{"formula": "Mg-doped wurtzite ZnO with Mg on 33.3% of cation sites", "case": "film orientation (0001), +2% biaxial strain, Zn32Mg16O48 simulation cell, one quasi-random structure", "xc": "DFT-r2SCAN", "remark": "the same calculation in HSE06 missed its lab check", "calculated band gap (counting any defect levels) [eV]": 2.1}